1. α-quartz silica, Ir_{Si} center, charge 0, spin 3/2, about C1 symmetry, nucleus: Ir with 4 O at 1.84 to 1.86 Å, part of the defect and with the most spin: DD-PBE0 on HSE06 geometries (remark: transition-metal guests' couplings missed their lab check; much of the isotropic part may be the PAW potential's error; the PAW potential made test molecules' isotropic parts too large; the orbital term is left out, and may be large; the isotropic part lacks core polarization) isotropic ¹⁹³Ir hyperfine coupling a -116 MHz
2. IGZO in P2/m, Ir_{Ga} center, Ga and Zn ordered in rows, charge +1, spin 1/2, about Cs symmetry, nucleus: Ir with 5 O at 1.89 to 2.06 Å, part of the defect and with the most spin: DD-PBE0 on HSE06 geometries (remark: transition-metal guests' couplings missed their lab check; much of the isotropic part may be the PAW potential's error; the PAW potential made test molecules' isotropic parts too large; the orbital term is left out, and may be large; the isotropic part lacks core polarization) isotropic ¹⁹³Ir hyperfine coupling a -92.7 MHz